Task: estimate the DFT (r2SCAN) result for trigonal Fe₂In₃ (P3̄m1).
Answer: wavenumber of the lowest-lying optical phonon at the Brillouin zone centre (negative if imaginary) 72.32 1/cm

Task: estimate the SOGGA11 result for wurtzite BP (P63mc) (-2.4% uniaxial strain along [0001]).
Answer: wavenumber of the lowest-lying optical phonon at the Brillouin zone centre (negative if imaginary) 192.4 1/cm, mean electronic dielectric constant ε∞ 9.479, direction-averaged n(0) 3.079 and birefringence Δn (ne − no) 0.033
Experiment gives unstrained BP (F-43m) a refractive index of 3. Experiment gives unstrained BP (zinc-blende, F-43m) an electronic permittivity of 8.2.

Task: estimate the DFT (r2SCAN) result for tetragonal MgGa₂Se₄ (magnesium gallium selenide) (P4̄2m).
Answer: wavenumber of the lowest-lying optical phonon at the Brillouin zone centre (negative if imaginary) 81.45 1/cm, isotropic average of the lattice thermal conductivity tensor at 300 K 10.61 W m-1 K-1, lattice thermal conductivity perpendicular to the c axis at 300 K 12.74 W m-1 K-1, c-axis lattice thermal conductivity at 300 K 6.366 W m-1 K-1 and isotopically pure lattice thermal conductivity κ_pure at 300 K, averaged over x, y and z 11.06 W m-1 K-1

Q: What does MACE-MPA-0+D3(BJ) (machine-learned potential) give for wolframite-type nickel molybdate (P2/c) (-2% isotropic strain within the (001) plane) (remark: not the ground state)?
A: The wavenumber of the lowest-lying optical phonon at the Brillouin zone centre (negative if imaginary) is 94.35 1/cm.